Calculated properties

DFT (r2SCAN) predicts that a lanthanum atom occupying a dysprosium lattice site in cubic Dy₂O₃ (Wyckoff 8a site, 6-fold coordinated by O, mean neighbour distance 2.28 Å) has an unpaired electron count excluding 4f shells at charge 0 of 0.0 and an unpaired electron count excluding 4f shells at charge -1 of 1.